the Mo–Re pair (neutral atoms, isolated) (lowest-energy state found, zero impact parameter, as a function of c.m. collision energy) was studied in scalar-relativistic r²SCAN (remark: not checked against measurements; lacks spin-orbit coupling, which matters here), where its minimum internuclear distance at a collision energy of 1 eV equals 1.687 Å, its minimum internuclear distance at a collision energy of 3 eV equals 1.635 Å, its minimum internuclear distance at a collision energy of 10 eV equals 1.520 Å, its minimum internuclear distance at a collision energy of 30 eV equals 1.364 Å and its minimum internuclear distance at a collision energy of 100 eV equals 1.151 Å.
Within rev-vdW-DF2, the reaction NiCp2* → Ni(Cp)* + (Cp)* on Ni/Si-terminated NiSi(111) precovered with 2.6 Si per nm² (periodic surface cell of 1.54 square nanometres) (remark: this method missed its lab check on clean surfaces' barriers; the path may rise further; only an estimate, as no saddle converged) is found to have an activation energy from the adsorbed reactant of 1.57 eV and a transition-state energy relative to the gas-phase reactant of -0.06 eV.
the elementary step Al(CH3CH(CH2)CH3)I* → CH3CH(CH2)CH3* + AlI* on Al3Ta(110) (Al termination) was studied in harmonic transition-state theory on optB88-vdW//rev-vdW-DF2 (remark: the same calculation in rev-vdW-DF2 missed its lab check on barriers), where its base-10 logarithm of the forward reaction rate constant in s⁻¹ at 200 °C equals 5.2, its base-10 logarithm of the forward reaction rate constant in s⁻¹ at 300 °C equals 6.5 and its base-10 logarithm of the forward reaction rate constant in s⁻¹ at 400 °C equals 7.3.
the reaction AlH3(N(CH3)3)* → AlH2(N(CH3)3)* + H* on Al-terminated θ-CuAl2(001) precovered with 21.9 Cu per nm² (periodic surface cell of 1.46 square nanometres) was studied in harmonic transition-state theory on RPBE//rev-vdW-DF2 (remark: the surface itself rearranges; the layer rearranges into a lower form than its reference; an adsorbed state may be short-lived; it may split as it lands; the layer has a lower arrangement that the search missed; the barrier may be far too high, as the path may not begin at the reactant's lowest pose; counts from the reactant's rearranged layer; the top may be too high, as its layer is in a higher form than the reactant's; the layer is metastable; may be too fast, as any rise to the separated fragments isn't counted), where its base-10 logarithm of the forward reaction rate constant in s⁻¹ at 200 °C equals 1.8, its base-10 logarithm of the forward reaction rate constant in s⁻¹ at 300 °C equals 3.7 and its base-10 logarithm of the forward reaction rate constant in s⁻¹ at 400 °C equals 5.1.